DFT results

| compound | case | functional | remark | log10 of the net rate per site in s⁻¹, ignoring competing reactions (250 °C) | log10 of the net rate per site in s⁻¹, ignoring competing reactions (400 °C) | log10 of the net rate per site in s⁻¹, ignoring competing reactions (550 °C) |
|---|---|---|---|---|---|---|
| bare (100) face of TiN | reaction [C4H7O]* + MoF6 → F* + [C4H7O]MoF5* at a full inhibitor layer of butanal (bound by butanal → C4H7O* + ½ H2; 5.6 per nm²), less one molecule per cell,, A = 1.78 nm², P = 10 Pa | transition-state theory on optB88-vdW//r2SCAN+rVV10 | not checked against measurements; a lower path may exist; from a constrained structure, not a true saddle; the product can fall back, so it assumes a further step that takes 1 s; the top may be a constrained point on the way into the layer; with estimated vibrations | -11.1 | -8.6 | -7.0 |
| Mo (110), bare | reaction [C4H9S]* + MoOF4 → F* + [C4H9S]MoOF3* at a full inhibitor layer of butanethiol (bound by BuSH → C4H9S* + ½ H2; 5.9 per nm²), less one molecule per cell,, A = 1.54 nm², P = 10 Pa | transition-state theory on r2SCAN+rVV10 | not checked against measurements; a structure isn't fully relaxed; from a constrained structure, not a true saddle; the adsorbed precursor is ionized, so this holds only at about one per cell; the top may be a constrained point on the way into the layer; with estimated vibrations | 4.2 | 4.2 | 4.1 |